Compound; Space group; Functional; Remark; Energy of mixing from Cs4AsI and Rb4AsI in the R-3m structure [meV/atom]
As2 Cs7 I2 Rb1; Pm; hybrid DFT (HSE06); doubtful: it includes the strain energy of another functional's geometry; -2.450